Q: What does B2GP-PLYP-D3(BJ)//ωB97X-D3(BJ) give for the gas-phase dissociative electron attachment e⁻ + SbH2Ph → SbH2⁻ + Ph (remark: not checked against measurements)?
A: The 0 K thermochemical threshold energy is 1.62 eV.

Task: estimate the r2SCAN-D4//ωB97X-D3(BJ) result for the WBr₃ + Cl⁺ + 2e⁻ channel in the electron ionization of gas-phase WClBr₃ (remark: not checked against measurements).
Answer: 0 K thermochemical threshold energy 17.11 eV

Task: estimate the B2GP-PLYP-D3(BJ)//ωB97X-D3(BJ) result for the gas-phase dissociative ionization e⁻ + MoSCl2 → MoCl2 + S⁺ + 2 e⁻ (remark: not checked against measurements; spin-contaminated).
Answer: 0 K thermochemical threshold energy 15.03 eV

Q: What does B2GP-PLYP-D3(BJ)//ωB97X-D3(BJ) give for the gas-phase dissociative electron attachment e⁻ + TiCpBr3 → TiBr3⁻ + Cp (remark: not checked against measurements)?
A: The 0 K thermochemical threshold energy is 1.47 eV.

Q: What does ωB97M-V//ωB97X-D3(BJ) give for the gas-phase dissociative ionization e⁻ + P(OEt) → P⁺ + OEt + 2 e⁻ (remark: not checked against measurements; a structure keeps a stray imaginary mode)?
A: The 0 K thermochemical threshold energy is 13.56 eV.

Task: estimate the B2GP-PLYP-D3(BJ)//ωB97X-D3(BJ) result for the gas-phase ion-pair formation e⁻ + ReO2Cl → ReO2⁺ + Cl⁻ + e⁻ (remark: not checked against measurements; a ground state's spin is unsure).
Answer: 0 K thermochemical threshold energy 10.39 eV

Q: What does ωB97M-V//ωB97X-D3(BJ) give for the gas-phase dissociative ionization e⁻ + MoCp(allyl)(CO)2 → MoCp(CO)2⁺ + allyl + 2 e⁻ (remark: not checked against measurements; a ground state's spin is unsure)?
A: The 0 K thermochemical threshold energy is 10.15 eV.

Q: What does PBE0-D3(BJ)//ωB97X-D3(BJ) give for the gas-phase dissociative ionization e⁻ + nPr → C3H6⁺ + H + 2 e⁻ (parent molecule: propyl radical) (remark: not checked against measurements)?
A: The 0 K thermochemical threshold energy is 10.86 eV.

Task: estimate the r2SCAN-D4//ωB97X-D3(BJ) result for the gas-phase ion-pair formation e⁻ + LaMe → La⁺ + CH3⁻ + e⁻ (remark: not checked against measurements; an atom's spin-orbit lowering may be too small).
Answer: 0 K thermochemical threshold energy 8.13 eV

Task: estimate the PBE0-D3(BJ)//ωB97X-D3(BJ) result for the electron-attachment-induced cleavage of vapor-phase OsF₆ into neutral OsF₅ and the atomic fluorine anion (remark: not checked against measurements).
Answer: 0 K thermochemical threshold energy 0.17 eV

Task: estimate the B2GP-PLYP-D3(BJ)//ωB97X-D3(BJ) result for the electron-induced heterolytic cleavage SeOCl → SeCl⁺ + O⁻ in the gas phase (remark: not checked against measurements).
Answer: 0 K thermochemical threshold energy 11.78 eV

Task: estimate the B2GP-PLYP-D3(BJ)//ωB97X-D3(BJ) result for the gas-phase dissociative electron attachment e⁻ + AlCl3(NCMe) → AlCl2(NCMe) + Cl⁻ (NCMe: acetonitrile) (remark: not checked against measurements).
Answer: 0 K thermochemical threshold energy 1.78 eV